formula & space group & system & theory & remark & result \\
\hline
underdense amorphous InGaZnO4 of density 5.24 g/cm³ & - & O atom (bonded to 2 In and 2 Zn; 3.39 Å from the defect) at an O vacancy (charge 0; the missing O was bonded to 1 In, 1 Ga and 1 Zn; nearest metals Ga at 1.4 Å, Zn at 1.8 Å, In at 2.2 Å, Zn at 3.0 Å and In at 3.5 Å) & HSE06 on r²SCAN geometries & such values missed their lab check; a learned potential made the glass; the sign means little, as η is near 1 & quadrupole coupling C_Q of ¹⁷O -3.44 MHz \\
bare copper(111) versus amorphous SiO2, OH coverage 4.1 nm⁻² & - & initial uptake of (cyclopentadienyl)trimethoxohafnium after the inhibitor (dimethylamino)trimethylsilane (100 Pa; a layer with a one-molecule gap in each cell wherever it stays), precursor pressure at the surface 10 Pa & transition-state theory on r²SCAN+rVV10 (no better than guessing on published processes) & this method missed its lab check on sticking probabilities; first steps on ideal surfaces, not a film's selectivity; one patch of a glass that a learned potential made; the limits are for a further step that takes 1 s or no time; the slab has a lower form; this approach missed its lab check on selectivity; uptake on SiO2 is rough & lower limit of log10 of the uptake rate on Cu(111) over that on SiO2 (150 °C) -0.2; lower limit of log10 of the uptake rate on Cu(111) over that on SiO2 (250 °C) -2.2; upper limit of log10 of the uptake rate on Cu(111) over that on SiO2 (150 °C) 1.4; upper limit of log10 of the uptake rate on Cu(111) over that on SiO2 (250 °C) 1.6 \\
gas-phase reaction Al(Me-amd)(C2H5)2 → Al(Me-amd)(C2H5) + C2H5 & - & Me-amd: N,N'-dimethylacetamidinate & ωB97M(2)//PBE0-D3(BJ) & not checked against measurements & reaction enthalpy at 298 K 339.0 kJ/mol \\
gas-phase reaction Rh(Me-amd)(cod) + NH3 → Rh(NH2)(cod) + HMe-amd & - & Me-amd: N,N'-dimethylacetamidinato, cod: 1,5-cyclooctadiene & PBE0-D3(BJ) & not checked against measurements; the saddle lies below the separated products; the reactants first form a complex; the barrier from the reactants' complex may be much higher & activation enthalpy at 298 K (one step, from separated reactants) -11.4 kJ/mol; activation entropy at 298 K and 1 bar (one step, from separated reactants) -172 J/(mol K) \\
the aqueous cleavage of the Si-O bond of Si(CH3)3-OSiH3 (a cluster model of a low-k organosilicate) by water (helped by H2SO4) & - & 3 further explicit waters, etchant at 1 mol/L, its parts already together, associative path & ωB97M-V/C-PCM//B3LYP-D4 & this method missed its lab check; the change with temperature is unreliable & log10 of the Eyring rate per bond in s⁻¹ (80 °C, 1 mol/L of preassociated etchant) -1.3; log10 of the Eyring rate per bond in s⁻¹ (160 °C, 1 mol/L of preassociated etchant) -0.3 \\
substitutional Hf on the Mo site next to Te vacancy in freestanding 2H-MoTe2 monolayer & - & - & HSE06 hybrid DFT & such sites, shapes and spins missed their lab check & distance from the Hf atom to its nearest neighbour, Te (charge -1) 2.79 Å; Bader charge of the Hf atom (charge -1) 1.61 e; distance from the Hf atom to its nearest neighbour, Te (charge -2) 2.81 Å; Bader charge of the Hf atom (charge -2) 1.63 e \\
(0001) Al0.25Ga0.75N capped with Al2O3 & - & Al atom (bonded to 3 O at 1.75 to 1.83 Å and 1 Al at 2.54 Å; 1.5 Å from the defect's centre; 3.1 Å into the amorphous Al2O3 from the interface at the N face (000-1) of Al0.25Ga0.75N) at an O vacancy (charge 0; 2.9 Å into the amorphous Al2O3 from the interface at the N face (000-1) of Al0.25Ga0.75N) in a stack & r²SCAN ΔSCF on HSE06 geometries & atoms' shifts narrowly missed their lab check; one small model of the interface; the glass has partly ordered; the frozen core made Al's shifts 12% off in test molecules & core-level Al 2p binding-energy shift (relative to the same atom without the defect) -0.81 eV \\
bilayer of MoSSe (Se-Mo-S from the bottom) on MoSSe (S-Mo-Se from the bottom) in AbA AbA stacking & - & bottom-up stacking notation, uppercase anions & rev-vdW-DF2 & not checked against measurements; sensitive to the choice of valence shells & energy relative to AbA BcB stacking 67.82 meV per unit cell; interlayer spacing between the facing atomic planes 3.798 Å \\
TaAs & I4_1md & isolated [100] wire in vacuum, 0.44 nm in diameter,, 3 atoms per unit cell, composition TaAs2 & r2SCAN meta-GGA & the relaxation wasn't fully converged; magnetic here, unlike the bulk, perhaps spuriously & largest atomic magnetic moment 0.70 μB; lowest atomic magnetic moment (negative if opposed to the largest) -0.07 μB; net sum of the atomic magnetic moments (per 3-atom cell) 0.56 μB \\
the gas-phase reaction AlH2(iPr) → AlH2 + iPr & - & - & a collision-limit estimate on CCSD(T)//PBE0-D3(BJ) & not checked against measurements & log10 of an upper bound on the high-pressure rate constant in s⁻¹ (200 °C) -14.4; log10 of an upper bound on the high-pressure rate constant in s⁻¹ (300 °C) -8.7; log10 of an upper bound on the high-pressure rate constant in s⁻¹ (400 °C) -4.7 \\
Cu & Fm-3m & isolated 0.83 nm thick (111) slab, number of atomic layers: 4, T: 300 K, transport axis: [1-21] & r2SCAN meta-GGA & not checked against measurements & ballistic conductance per width 12.2 G₀/nm; ballistic conductance per cross-sectional area 1.15 ×10¹⁵ S/m²; ratio to the bulk's ballistic conductance per area 1.02; ratio to the bulk's conductivity (at the same constant relaxation time) 0.982 \\
am-HfO2 with 6.7 F per nm² of surface & - & etch step *HfF4 + HF(g) → *HfF4-F + H (on 1 O) (HF splitting its H-F bond), initial bond lengths at one Hf site: Hf–O 1.96, 2.03, 2.03 Å, Hf–F 2.16, 2.18, 2.25, 2.43 Å, cell area 1.19 nm² & rev-vdW-DF2//r²SCAN+rVV10 & not checked against measurements; a barrierless path may exist; a higher saddle may lie on the way; one patch of a glass that a learned potential made; one site of one small amorphous model; the saddle covers only a later part of the step; the surface is metastable, as it has a lower form & activation barrier (from the adsorbed state) 0.39 eV; transition-state energy (relative to the separated reactants) -0.60 eV \\